We ran rev-vdW-DF2 on cyclo[C(CH$_{2}$CH$_{3}$)(SiCl$_{3}$)CHCHCHCH](ads) → cyclo[C(CH$_{2}$CH$_{3}$)(SiCl$_{2}$)CHCHCHCH](ads) + Cl(ads) on Ni/Si-terminated NiSi(010), axes ordered b < a < c and found that its Si-Cl separation at the saddle point for the dissociating bond is 2.35 angstrom, its modulus of the imaginary harmonic frequency of the transition structure on a rigid slab is 112 1/cm, its q$_{ads}$(TS), net Bader charge is -1.56 e and its ZPE correction to the forward barrier is -0.05 eV.

When the reaction Si2Cl6* → SiCl2SiCl3* + Cl* on Si-terminated C54-TiSi2(111) precovered with 13.2 F per nm² (1.36 nm² cell) is calculated with rev-vdW-DF2 (remark: the layer has a lower arrangement that the search missed; the surface itself rearranges; counts from the reactant's rearranged layer; the top may be too high, as its layer is in a higher form than the reactant's; the search may have missed a lower arrangement of the layer; may include a further rebuilding of the surface; the layer is metastable; the barrier may be too low, as DFT didn't follow the whole path), the Si-Cl separation at the saddle point for the dissociating bond is 3.17 angstrom, the modulus of the imaginary harmonic frequency of the transition structure on a rigid slab is 24 1/cm, the q$_{ads}$(TS), net Bader charge is -0.44 e and the ZPE correction to the forward barrier is -0.03 eV.